Calculated properties

Calculations on the neutral Ga vacancy in CoGa2Al6 [P31m, no. 157] (supercell size: 54 atoms, reference: pure elements) with AM05 (remark: doubtful: it includes the strain energy of another functional's geometry) yield a formation energy of 1.67 eV.